DFT results

Re on Zr's site in Er4Zr3O12 (space group P-1) was studied in the study of a defect in HSE06 (with r²SCAN's lattice and size correction) (remark: 4f levels left out), where its HSE06 donor charge transition level below the conduction band minimum equals 3.02 eV, its defect acceptor charge transition level (CTL) relative to EV from the HSE06 hybrid functional equals 4.86 eV and its HSE06 trap depth of the deepest defect level, relative to the nearest band edge equals 2.86 eV.